Computed values

crystal	system	theory	remark	result
one Ru-for-Si substitution 1.5 Å deep in CoSi2(111) with Si termination	-	rev-vdW-DF2	this method missed its lab check on pure metals; the thin clean slab is slightly more stable with its upper planes slid	formation energy of substitutional Ru on the Si site (referenced to the elemental solids) 0.72 eV; energy of segregation from the corresponding site 6.1 Å deep to this site (negative if favorable) 0.34 eV
substitutional Ru at a top-layer Ni site of the Ni-terminated δ-Ni2Si(100) surface	unit cell with b < a < c	BEEF-vdW on rescaled rev-vdW-DF2 geometries	the same calculation in rev-vdW-DF2 missed its lab check on pure metals; the clean slab may be magnetic	reaction energy for substituting Ru for Ni, consuming solid Ru and forming ferromagnetic solid Ni 0.67 eV
F in place of one Ti atom 3.8 Å below the Si/Ti-terminated Ti5Si3(0001) surface	F relaxes off the site	BEEF-vdW on rescaled rev-vdW-DF2 geometries	the same calculation in rev-vdW-DF2 missed its lab check on pure metals	energy to replace one titanium atom with fluorine, referred to gaseous HF less half a molecule of H2 and to solid titanium 3.64 eV
Pt substituting for one Ir atom at a depth of 2.2 Å in Ir(111)	-	RPBE on rescaled rev-vdW-DF2 geometries	the same calculation in rev-vdW-DF2 missed its lab check on pure metals	formation energy of substitutional Pt on the Ir site (referenced to the elemental solids) 0.28 eV; energy of segregation from the corresponding site 4.4 Å deep to this site (negative if favorable) 0.06 eV
substitutional As at the Ir site 3.5 Å below the Si-terminated IrSi(011) surface	unit cell with b < a < c	BEEF-vdW on rescaled rev-vdW-DF2 geometries	the same calculation in rev-vdW-DF2 missed its lab check on pure metals; a whole plane shifted sideways, so it may depend on the slab's size	reaction energy of As-for-Ir substitution by AsH3 gas, with 3/2 H2(g) and solid Ir as by-products 1.70 eV
one In-for-Si substitution 3.1 Å deep in PtSi(011) with Si termination	unit cell with b < a < c	r²SCAN+rVV10 on rescaled rev-vdW-DF2 geometries	the same calculation in rev-vdW-DF2 missed its lab check on pure metals	reaction energy of In-for-Si substitution by InH3 gas, with 3/2 H2(g) and solid Si as by-products -1.55 eV; energy of segregation from the corresponding site 5.1 Å deep to this site (negative if favorable) -0.04 eV
I substituting for one Nb atom at a depth of 2.2 Å in Nb(110)	-	BEEF-vdW on rescaled rev-vdW-DF2 geometries	the same calculation in rev-vdW-DF2 missed its lab check on pure metals	energy to replace one niobium atom with iodine, referred to gaseous HI less half a molecule of H2 and to solid niobium 1.86 eV; energy of segregation from the corresponding site 4.6 Å deep to this site (negative if favorable) 0.62 eV
La_Ta in a-TaN	sample mean, one value per site	RPBE on r²SCAN geometries	not checked against measurements; a learned potential made the glass	substitution energy relative to bulk La and bulk Ta 0.87 eV
(110) face of copper with one indium atom incorporated substitutionally in its first atomic layer	-	BEEF-vdW on rescaled rev-vdW-DF2 geometries	the same calculation in rev-vdW-DF2 missed its lab check on pure metals	reaction energy of In-for-Cu substitution by InH3 gas, with 3/2 H2(g) and solid Cu as by-products -2.71 eV; energy of segregation from the corresponding site 3.7 Å deep to this site (negative if favorable) -1.08 eV
Sb substituting for one Sc atom at a depth of 4.9 Å in Al/Sc-terminated Al3Sc(111)	-	BEEF-vdW on rescaled rev-vdW-DF2 geometries	the same calculation in rev-vdW-DF2 missed its lab check on pure metals	reaction energy of Sb-for-Sc substitution by SbH3 gas, with 3/2 H2(g) and solid Sc as by-products 2.47 eV
single As_Si defect 2.5 Å beneath the Si-terminated t-MoSi2(112) surface	-	RPBE on rescaled rev-vdW-DF2 geometries	the same calculation in rev-vdW-DF2 missed its lab check on pure metals	reaction energy of As-for-Si substitution by AsH3 gas, with 3/2 H2(g) and solid Si as by-products 0.44 eV; energy of segregation from the corresponding site 4.4 Å deep to this site (negative if favorable) 0.11 eV
(0001) face of ruthenium with one manganese atom incorporated substitutionally in its first atomic layer	-	BEEF-vdW on rescaled rev-vdW-DF2 geometries	the same calculation in rev-vdW-DF2 missed its lab check on pure metals	energy of substituting a free manganese atom for ruthenium, with the removed atom going to solid ruthenium -3.60 eV; energy of segregation from the corresponding site 4.2 Å deep to this site (negative if favorable) -0.31 eV